Computed values

| compound | symmetry | case | functional | remark | result |
|---|---|---|---|---|---|
| C15 NbCr2 | Fd-3m | - | DFT (LDA) | doubtful: the average over energy may be far from the value at the Fermi level itself, and can even change the other way | density of electronic states g(E) within roughly 0.4 eV on either side of the Fermi level 1.033 states/eV per atom |
| CoPd | P-6m2 | (11-20) surface, 7.9 Å film | DFT-PBEsol | - | WF 4.7 eV |